Within GGA-PBEsol, Mg2Zn3S5 (magnesium zinc sulfide) (Imm2) (+1% uniaxial strain along [010]) is found to have a theoretical smallest direct gap of 2.411 eV.
Within DFT-LDA, GaAlAs2 (gallium aluminum arsenide) (P-4m2) (+3.6% shear strain between [100] and [001]) is found to have an electron effective mass of 0.07 m_e.
SrPdSe (strontium palladium selenide) (I4_1md) was studied in AM05 (remark: doubtful: it includes the strain energy of another functional's geometry), where its formation energy equals -1.17 eV/atom.
KTlIn2Cl4 (potassium thallium indium chloride) (P2/m) was studied in GGA-PBEsol, where its volume equals 31.1 Å³/atom.
the Ti-Ag-Au compound Ti3Ag3Au (Cmcm) (Cmcm order with 56% unlike pairs) was studied in optB88-vdW, where its density of states within about 0.4 eV of the Fermi level equals 0.677 states/eV per atom, its spin polarisation near the Fermi level equals 9.32 % and its largest spin moment on one atom equals 0.404 μB.
NbW2S5Te (Cm) was studied in r2SCAN+D3(BJ), where its density of states within about 0.2 eV of the Fermi level equals 0.328 states/eV per atom.
B2 MgLa was studied in PET-MAD-S 1.6 (machine-learned potential), where its formation energy equals -0.13 eV/atom. As measured, it has a formation enthalpy of -5.7 kcal/mol (298 K).
CTe2 (Cmce) was studied in SCAN+rVV10, where its energy relative to the Pa-3 structure equals -15.71 meV/atom.
Within r²SCAN, the Ta-Ir compound Ta2Ir (I4/mmm) is found to have an elastic constant C13 of 202.5 GPa, an elastic constant C33 of 398.8 GPa, an elastic constant C44 of 66.16 GPa, a Poisson's ratio (Hill average) of 0.414, a longitudinal speed of sound in a polycrystal of 4.175 km/s and a transverse speed of sound in a polycrystal of 1.598 km/s.
Within r2SCAN+rVV10, BaRhO6I (P312) (at 10 GPa) is found to have a volume of 13.9 Å³/atom.
Within r²SCAN, the W-Mo compound WMo3 (P2/m) is found to have a shortest distance from Mo to its first shell of neighbours of 2.729 Å and a longest distance from Mo to its first shell of neighbours of 2.741 Å.
Al5Sb4As (R-3m) was studied in GGA-PBEsol, where its volume equals 22.0 Å³/atom.
Within MACE-MPA-0 (machine-learned potential), LaY2O4I (P4/mmm) is found to have an elastic constant C11 of 165.9 GPa, an elastic constant C12 of 51.43 GPa, an elastic constant C13 of 19.45 GPa, an elastic constant C33 of 73.19 GPa and an elastic constant C44 of -10.84 GPa.
Within HSE06+D3, GeCl2Br2 (C2/c) (at 4.5 GPa) is found to have a theoretical band gap of 4.48 eV.
Within r²SCAN, SiSn (F-43m) is found to have a hole mass (harmonic mean over directions) of 0.110 m_e.
CoNi12Ag3 (P4/mmm) was studied in GGA-PBEsol, where its formation energy equals 0.17 eV/atom.
Within WC, CsBaP (cesium barium phosphide) (F-43m) is found to have an electron effective mass of 0.26 m_e.
Al2GeS (I-42d) (at 4 GPa) was studied in GGA-PBEsol, where its volume equals 20.8 Å³/atom.
the Cu-Ir-Ga compound Cu3IrGa8 (Pm-3m) was studied in r²SCAN (remark: doubtful), where its density of states within about 0.4 eV of the Fermi level equals 0.367 states/eV per atom.
Within OFR2, CdMnOS (Pmmn) (spins up-up-down-down) is found to have a theoretical band gap of 0.00 eV.
Within r2SCAN+SOC, Nb5Mo4 (P-3m1) is found to have a volume of 16.8 Å³/atom.
Within HSE, Cd3Zn2STe4 (R3m) is found to have a volume of 30.9 Å³/atom.
Within PET-OMat-S (machine-learned potential), Ti2CoPt2CuAl2 (P-4m2) (remark: not the ground state) is found to have a bulk modulus of 165 GPa.
Within GGA-PBEsol, Ca2AlTaO6 (Fm-3m) is found to have a shear modulus (Hill average) of 109.7 GPa, a Young's modulus (Hill average) of 275.9 GPa, an elastic constant C11 of 350.2 GPa, an elastic constant C12 of 108.9 GPa and an elastic constant C44 of 103.0 GPa.
Within HSE, the Zr-Cu-Ga compound ZrCu4Ga (F-43m) is found to have a theoretical band gap of 0.00 eV.
Within GGA-PBEsol, Y2SnN (yttrium tin nitride) (P6_3/mmc) is found to have an elastic constant C33 of 196.4 GPa, an elastic constant C44 of 64.58 GPa, a Poisson's ratio (Hill average) of 0.239, a longitudinal speed of sound in a polycrystal of 5.394 km/s, a transverse speed of sound in a polycrystal of 3.159 km/s and an elastic Debye temperature of 382.9 K.
Within v2-sregTM, Mn6B2Si (Immm) (-2.4% biaxial strain in the (100) plane) is found to have a theoretical band gap of 0.00 eV.
Within HSE, Pb2MgCdSn2Se6 (C2) (-1% biaxial strain in the (010) plane) is found to have a volume of 26.0 Å³/atom.
Within r²SCAN, the Pd-Al compound Pd5Al2 (C2/c) is found to have a density of states within about 0.4 eV of the Fermi level of 0.375 states/eV per atom.
Within optB86b-vdW, HfZr5Se6 (hafnium zirconium selenide) (P-62m) is found to have a theoretical band gap of 0.00 eV.
the Li-Hf-Rh-Pb compound LiHfRhPb (F-43m) was studied in PET-OMat-S (machine-learned potential), where its longitudinal speed of sound in a polycrystal equals 4.023 km/s, its transverse speed of sound in a polycrystal equals 2.150 km/s and its elastic Debye temperature equals 275.7 K.
Within vdW-DF3-opt2, SnGe3 (tin germanide) (R3m) is found to have a theoretical band gap of 0.00 eV.